Calculated properties

At the r2SCAN+rVV10//rev-vdW-DF2 level, the reaction Rh(acac)(CO)2* → Rh(acac)(CO)* + CO* on Rh(111) precovered with 7.6 CO per nm² (1.57 nm² cell, acac: acetylacetonate) (remark: the same calculation in rev-vdW-DF2 missed its lab check on clean surfaces' barriers; the slab's lower magnetic state isn't used) shows an activation barrier from the adsorbed reactant of 0.30 eV, an energy of the transition state relative to the gas-phase reactant of -2.67 eV and an energy of the transition state less that on the clean surface, both relative to the gas of 1.05 eV. At the PBEsol ΔSCF on r2SCAN geometries level, Re_Ti in tetragonal strontium titanate (No. 140) (charge +3, atom: O with 1 Re at 1.87 Å, 1 Ti at 2.13 Å and 4 Sr at 2.75 to 2.93 Å, 1.9 Å from the defect) (remark: such values missed their lab check; less sure, as charge may have moved towards the hole) shows a core-level O 1s binding-energy shift (relative to the same site in the perfect crystal) of 0.88 eV and a core-level O 1s binding-energy shift (relative to the mean over O's sites in the perfect crystal) of 0.88 eV. At the hybrid DFT (HSE06) level, the Al_Zr–Y_Zr center in m-zirconia (charge -1, spin 1/2, about C1 symmetry, nucleus: Zr with 7 O at 2.03 to 2.33 Å, 3.72 Å from the atom with the most spin) (remark: this charge is never the stable one; the isotropic part is numerically unsure by about 3 MHz; the isotropic part lacks core polarization) shows a principal ⁹¹Zr hyperfine value (smallest in size) of -1.07 MHz, a principal ⁹¹Zr hyperfine value (middle in size) of 2.35 MHz and a principal ⁹¹Zr hyperfine value (largest in size) of 2.73 MHz. At the r2SCAN+rVV10 level, Ce-alloyed anatase TiO2 with 1 Ce on the Ti sublattice per 16 formula units (under stress-free conditions) (remark: this method missed its lab check; the rutile cell can't hold a distortion that may lower it; these methods wrongly put other TiO2 phases below rutile) shows an energy relative to the rutile phase of 10.8 meV per formula unit. At the HSE06 on r2SCAN geometries level, bulk ZnO (P63mc) in which phosphorus occupies 2.78% of the zinc positions (impurity density 1.2×10²¹ cm⁻³) (periodic array of neutral dopants, undoped r2SCAN lattice, site symmetry m, no SOC) (remark: this method missed its lab check; another form is close in energy, and other methods may prefer it) shows a rise of the absorption edge (undoped host with as many electrons in rigid bands) of 1.320 eV, an optical effective mass (undoped host with as many electrons in rigid bands) of 0.447 m_e and a unscreened plasma energy (undoped host with as many electrons in rigid bands) of 1.90 eV. At the r2SCAN-D4/SMD//B3LYP-D4 level, the aqueous etch step in which water breaks the Ge-O bond of Ge(OH)3-OSiH3 (cluster model for SiGe oxide) (no added explicit water, 1 mol L⁻¹ etchant, alternative associative mechanism to the lowest-lying path found) (remark: this method missed its lab check) shows a Gibbs energy barrier at 25 °C (largest rise from the reactants or any minimum reached first) of 92.9 kJ/mol. At the DFT (r2SCAN) level, a Zn atom (bonded to 4 O at 1.90 to 2.04 Å) (the higher in coupling of 2 such) in amorphous GaZnO_x (Ga/Zn = 1/1) (defect-free, melt-quenched sample 8) (remark: such values missed their lab check; a learned potential made the glass; the sign means little, as η is near 1) shows a quadrupole coupling C_Q of ⁶⁷Zn of 20.9 MHz and a field-gradient asymmetry η of 0.96. According to r2SCAN-D4//ωB97X-D3(BJ), the gas-phase dissociative ionization e⁻ + V(NtBu)F3 → V(NtBu)F2 + F⁺ + 2 e⁻ (remark: not checked against measurements; the double hybrid and the other functionals disagree) has a thermochemical threshold energy at 0 K of 22.95 eV. At the PW6B95-D3(BJ)//ωB97X-D3(BJ) level, the initial complex formed between TaCl4F and HF in the gas phase before protolytic cleavage to TaCl3F2 and HCl (2S+1 = 1) (remark: not checked against measurements) shows an enthalpy at 298 K relative to the separated reactants of -26.5 kJ/mol. At the LAK on r2SCAN geometries level, an O atom (bonded to 3 In and 1 Zn; 3.72 Å from the defect) at interstitial H (charge +1; as a hydroxyl; nearest metals Zn at 2.4 Å, In at 2.5 Å, Zn at 2.5 Å, In at 2.9 Å and Zn at 3.1 Å) in amorphous InZnO_x (In/Zn = 2/1) (remark: such values missed their lab check; a learned potential made the glass) shows a quadrupole coupling C_Q of ¹⁷O of -1.91 MHz. At the DD-RSH-CAM level, Rh_Ti in PZT 50/50 (No. 160) (remark: a further charge may be stable) shows a highest stable charge of 4 e and a lowest stable charge of -3 e. According to PBEsol ΔSCF on r2SCAN+rVV10 geometries, a surface Hf atom (bonded to 5 O and N, and to F of the adsorbate; 1.3 Å below the adsorbate-free surface's top heavy atom) beside reacted NF3 (split into F2N (on N) and F (on Hf)) on aminated m-HfO2(001) with 3.8 bridging NH2/nm² and 3.8 bridging OH/nm² (surface concentration Γ = 0.95 nm⁻²) (remark: its lab check passed, but had no case like this; the surface is metastable, as it has a lower form; other products may be lower; less sure for a transition metal in a compound) has a core-level Hf 4f7/2 binding-energy shift (relative to the substrate's own line) of 0.12 eV. According to r2SCAN+rVV10, single Y atom on free-standing monolayer 1H-WS2 with one S of the top layer substituted by O (adatom arriving from the upper side, at its relaxed position, 81-atom periodic layer) has a highest filled level relative to the vacuum (on the atom's side) of -3.75 eV and a lowest empty level relative to the vacuum (on the atom's side) of -3.45 eV. According to r2SCAN+rVV10, the band of the bend of OH bonded to Si (one mode per cell) at the reacting site before the step O-H* + (O)2HfCl2* → (O)3HfCl* + HCl (earlier: HfCl4 binds at O-H and loses Cl as HCl, then the grafted group loses Cl as HCl to another O-H) on a-SiO2 surface at a coverage of 4.1 OH/nm² (1.5 nm² surface cell) (remark: such values missed their lab check in r2SCAN+rVV10; one small patch, and a learned potential made the glass) has a harmonic wavenumber of 898 cm-1. At the binary-encounter-Bethe (BEB) theory on G0W0 levels//ωB97X-D3(BJ) level, gaseous Ti(SiMe3)(OMe)3 (name: trimethoxo(trimethylsilyl)titanium) (remark: not checked against measurements) shows a peak total electron-impact ionization cross section of 32.8 Å² and an electron energy at the peak of the ionization cross section of 74 eV. At the HSE06 ΔSCF level, an O atom (bonded to 2 Si at 1.64 to 1.66 Å with an angle of 131°; 5.0 Å from the defect's centre; 1.5 Å into the amorphous SiO2 from the interface) at interstitial H (charge +1; 0.3 Å into the β-Ga2O3 from the interface) in a stack of amorphous SiO2 on β-Ga2O3(-201) (remark: atoms' shifts narrowly missed their lab check; one small model of the interface; a lower structure may be missing; includes this model's interface dipole) shows a core-level O 1s binding-energy shift (relative to the mean line inside the β-Ga2O3 without the defect) of 1.95 eV.